Formula	Symmetry	System	Theory	Result
Ba2ZnGe	Amm2	-	PBEsol	atomic volume 32.4 A^3/atom
IrRu	No. 59	-	HSE06	calculated energy band gap 0.00 eV
NaLiH4O2BrI	Pm	-	MACE-MPA-0 (machine-learned potential)	highest phonon frequency at q = 0 for the cell used in the calculation 3379 cm⁻¹
ZrNbTi2N4	No. 25	on the lattice of ZrNbW2N4	PBEsol	resistivity ρ at 300 K 42.0 μΩ·cm